Simulation summary

HSE06 predicts that the Y-Mg pair (Y_Hf–Mg_Hf) in ordered Hf0.5Zr0.5O2 (space group No. 7) (polar orthorhombic phase, Hf and Zr in alternate (001) planes, charge 0, spin 1/2, about C1 symmetry, nucleus: Zr with 7 O at 2.06 to 2.27 Å, 2.1 Å from the atom with the most spin) (remark: a lower, rearranged state exists; the isotropic part is numerically unsure by about 3 MHz; the isotropic part lacks core polarization) has a principal ⁹¹Zr hyperfine value (smallest in size) of 7.84 MHz, a principal ⁹¹Zr hyperfine value (middle in size) of 9.12 MHz and a principal ⁹¹Zr hyperfine value (largest in size) of 10.3 MHz.

HSE06 gives the Y-C pair (Y_Zr–C_O) in baddeleyite (zirconia) (charge 0, spin 1/2, on the O site with 3 Zr at a mean 2.09 Å, about C1 symmetry, nucleus: Zr with 6 O at 2.09 to 2.31 Å and 1 C at 2.25 Å, 2.25 Å from the atom with the most spin) (remark: the isotropic part is numerically unsure by about 3 MHz; the isotropic part lacks core polarization) a principal ⁹¹Zr hyperfine value (smallest in size) of 8.80 MHz, a principal ⁹¹Zr hyperfine value (middle in size) of 12.5 MHz and a principal ⁹¹Zr hyperfine value (largest in size) of 13.1 MHz.